C12H14O2S in #2; r2SCAN+rVV10; stiffness coefficient c45 1.1 GPa; stiffness coefficient c46 0.7 GPa; stiffness coefficient c56 0.6 GPa
Sr2Ni4Ga3Sn in #115; r2SCAN; stiffness coefficient c11 143 GPa; stiffness coefficient c12 45.0 GPa; stiffness coefficient c13 68.7 GPa; stiffness coefficient c33 115 GPa; stiffness coefficient c44 34.1 GPa; stiffness coefficient c66 22.0 GPa
Y4Ag3In2 in C2/m; r2SCAN; stiffness coefficient c11 83.2 GPa; stiffness coefficient c12 46.3 GPa; stiffness coefficient c13 51.6 GPa; stiffness coefficient c22 109 GPa; stiffness coefficient c23 49.8 GPa; stiffness coefficient c33 101 GPa
SrAu2ZnSn in #119; r2SCAN; stiffness coefficient c11 93.6 GPa; stiffness coefficient c12 47.9 GPa; stiffness coefficient c13 69.6 GPa; stiffness coefficient c33 101 GPa; stiffness coefficient c44 25.2 GPa; stiffness coefficient c66 16.3 GPa
C14H14CoN8O2 in P21/c; r2SCAN+rVV10; stiffness coefficient c44 11.2 GPa; stiffness coefficient c55 7.3 GPa; stiffness coefficient c66 16.9 GPa; stiffness coefficient c15 -3.4 GPa; stiffness coefficient c25 -7.3 GPa; stiffness coefficient c35 -1.8 GPa
HfZrCu in #123; r2SCAN; stiffness coefficient c11 201 GPa; stiffness coefficient c12 68.8 GPa; stiffness coefficient c13 94.8 GPa; stiffness coefficient c33 166 GPa; stiffness coefficient c44 68.7 GPa; stiffness coefficient c66 41.9 GPa
double perovskite Mn2FeReO6; r2SCAN+U; stiffness coefficient c44 57.5 GPa; stiffness coefficient c55 57.8 GPa; stiffness coefficient c66 66.7 GPa; stiffness coefficient c15 -8.9 GPa; stiffness coefficient c25 -13.8 GPa; stiffness coefficient c35 10.9 GPa
BaPt2Sb2 in #12; r2SCAN; stiffness coefficient c11 119 GPa; stiffness coefficient c12 73.8 GPa; stiffness coefficient c13 73.5 GPa; stiffness coefficient c22 121 GPa; stiffness coefficient c23 72.2 GPa; stiffness coefficient c33 127 GPa
Cu2InGaS4 in #82; r2SCAN; stiffness coefficient c11 104 GPa; stiffness coefficient c12 64.8 GPa; stiffness coefficient c13 66.7 GPa; stiffness coefficient c33 107 GPa; stiffness coefficient c44 45.4 GPa; stiffness coefficient c66 44.7 GPa
Sr3Ga2 in C2/c; r2SCAN; stiffness coefficient c44 15.7 GPa; stiffness coefficient c55 25.6 GPa; stiffness coefficient c66 15.1 GPa; stiffness coefficient c15 -16.7 GPa; stiffness coefficient c25 14.3 GPa; stiffness coefficient c35 -0.5 GPa
Sr13Pt2 in P-1; r2SCAN; stiffness coefficient c11 26.3 GPa; stiffness coefficient c12 7.3 GPa; stiffness coefficient c13 8.0 GPa; stiffness coefficient c22 24.7 GPa; stiffness coefficient c23 10.3 GPa; stiffness coefficient c33 25.7 GPa
C13H14Cl2N2Zn in #11; r2SCAN+rVV10; stiffness coefficient c46 -0.9 GPa
TaIr in #51; r2SCAN; stiffness coefficient c11 460 GPa; stiffness coefficient c12 203 GPa; stiffness coefficient c13 209 GPa; stiffness coefficient c22 487 GPa; stiffness coefficient c23 183 GPa; stiffness coefficient c33 492 GPa
RuCuSn4 in #140; r2SCAN; stiffness coefficient c11 182 GPa; stiffness coefficient c12 43.4 GPa; stiffness coefficient c13 67.2 GPa; stiffness coefficient c33 202 GPa; stiffness coefficient c44 22.6 GPa; stiffness coefficient c66 57.0 GPa
Ta3WMo in #12; r2SCAN; stiffness coefficient c46 -18.2 GPa
Bi2MnPtO8 in #65; r2SCAN; stiffness coefficient c11 362 GPa; stiffness coefficient c12 8.8 GPa; stiffness coefficient c13 200 GPa; stiffness coefficient c22 297 GPa; stiffness coefficient c23 137 GPa; stiffness coefficient c33 292 GPa
BaSrPdO3 in C2/m; r2SCAN; stiffness coefficient c46 4.8 GPa
Ba3Pd2Au4 in C2/m; r2SCAN; stiffness coefficient c11 75.4 GPa; stiffness coefficient c12 50.0 GPa; stiffness coefficient c13 34.8 GPa; stiffness coefficient c22 96.9 GPa; stiffness coefficient c23 51.1 GPa; stiffness coefficient c33 77.6 GPa
Gd3Cu4Sn4 in #71; r2SCAN; stiffness coefficient c11 164 GPa; stiffness coefficient c12 61.4 GPa; stiffness coefficient c13 47.0 GPa; stiffness coefficient c22 147 GPa; stiffness coefficient c23 45.0 GPa; stiffness coefficient c33 166 GPa
Zr2Cr4Al3C3 in C2/c; r2SCAN; stiffness coefficient c11 325 GPa; stiffness coefficient c12 52.9 GPa; stiffness coefficient c13 68.6 GPa; stiffness coefficient c22 330 GPa; stiffness coefficient c23 71.7 GPa; stiffness coefficient c33 307 GPa
C10H14MnN4O8 in #2; r2SCAN+rVV10; stiffness coefficient c24 -1.4 GPa; stiffness coefficient c25 -4.3 GPa; stiffness coefficient c26 -3.0 GPa; stiffness coefficient c34 -10.5 GPa; stiffness coefficient c35 -10.4 GPa; stiffness coefficient c36 4.1 GPa
K2Th(AsO4)2 in #14; r2SCAN; stiffness coefficient c44 23.2 GPa; stiffness coefficient c55 23.4 GPa; stiffness coefficient c66 41.8 GPa; stiffness coefficient c15 8.0 GPa; stiffness coefficient c25 3.0 GPa; stiffness coefficient c35 0.1 GPa
Cu2ScO4 in #15; r2SCAN; stiffness coefficient c46 -5.7 GPa
Ba2AlGeP in #11; r2SCAN+rVV10; stiffness coefficient c44 20.8 GPa; stiffness coefficient c55 13.8 GPa; stiffness coefficient c66 14.3 GPa; stiffness coefficient c15 -3.5 GPa; stiffness coefficient c25 -2.4 GPa; stiffness coefficient c35 6.6 GPa
Zr5Sb3Se in #193; r2SCAN; stiffness coefficient c11 205 GPa; stiffness coefficient c12 88.2 GPa; stiffness coefficient c13 81.8 GPa; stiffness coefficient c33 159 GPa; stiffness coefficient c44 45.8 GPa
Y3Ir2Ge3 in #63; r2SCAN; stiffness coefficient c44 62.2 GPa; stiffness coefficient c55 56.5 GPa; stiffness coefficient c66 49.5 GPa
Sr3Si2As4 in C2/c; r2SCAN+rVV10; stiffness coefficient c11 93.8 GPa; stiffness coefficient c12 40.2 GPa; stiffness coefficient c13 16.3 GPa; stiffness coefficient c22 94.2 GPa; stiffness coefficient c23 14.5 GPa; stiffness coefficient c33 107 GPa
C10H8MnN14 in P-1; r2SCAN+rVV10; stiffness coefficient c11 26.9 GPa; stiffness coefficient c12 9.5 GPa; stiffness coefficient c13 13.4 GPa; stiffness coefficient c22 26.4 GPa; stiffness coefficient c23 8.8 GPa; stiffness coefficient c33 24.6 GPa
Co3OF5 in #2; r2SCAN+U; stiffness coefficient c11 174 GPa; stiffness coefficient c12 108 GPa; stiffness coefficient c13 93.9 GPa; stiffness coefficient c22 193 GPa; stiffness coefficient c23 87.1 GPa; stiffness coefficient c33 191 GPa
monazite cerium phosphate; r2SCAN+U; stiffness coefficient c11 256 GPa; stiffness coefficient c12 74.2 GPa; stiffness coefficient c13 72.8 GPa; stiffness coefficient c22 210 GPa; stiffness coefficient c23 74.3 GPa; stiffness coefficient c33 186 GPa
Ba3Bi2S7 in #12; r2SCAN+rVV10; stiffness coefficient c46 -2.2 GPa
MnPt2Cu6 in #12; r2SCAN; stiffness coefficient c44 91.2 GPa; stiffness coefficient c55 80.3 GPa; stiffness coefficient c66 98.1 GPa; stiffness coefficient c15 3.7 GPa; stiffness coefficient c25 0.2 GPa; stiffness coefficient c35 -1.2 GPa